Calculations on the removal of one surface atom as NH3(g) on AlN(10-10), with one OH on each top Al and one H on each top N, after adsorbing 4.3 HF per nm² (surface unit cell of 0.93 nm²) with rev-vdW-DF2//r2SCAN+rVV10 (remark: not checked against measurements; a rebuilt layer, which a real surface needn't reach; an upper bound; the starting surface has a lower form) yield a lowest removal energy found among the sites, with any ligands supplied by the surface of 0.56 eV.
Calculations on the removal of one surface atom as H2O(g) on initially pristine wurtzite ZnO(101̄0) with HF adsorbed at 3.0 nm⁻² (surface unit cell of 1.34 nm²) with HSE06//r2SCAN+rVV10 (remark: not checked against measurements; an upper bound) yield a lowest removal energy found among the sites, with any ligands supplied by the surface of 1.63 eV.
Calculations on the removal of one surface atom as Co(g) on initially bare CoSi2(111), ending in a Si-Co-Si trilayer, after adsorbing 16.4 F per nm² (surface unit cell of 1.10 nm²) with r2SCAN+rVV10 (remark: not checked against measurements; a rebuilt layer, which a real surface needn't reach; an upper bound; r2SCAN+rVV10's magnetism here may be an artefact) yield a lowest removal energy found among the sites, with any ligands supplied by the surface of 5.03 eV.
With r2SCAN+rVV10, we obtain for the removal of one surface atom as HfCl4(g) on amorphous HfO₂, initial OH coverage 6.7 nm⁻², adsorbed HCl amount 6.7 nm⁻² (surface unit cell of 1.20 nm²) (remark: not checked against measurements; a rebuilt layer, which a real surface needn't reach; an upper bound; one patch of a glass that a learned potential made) a lowest removal energy found among the sites, with any ligands supplied by the surface of 3.08 eV.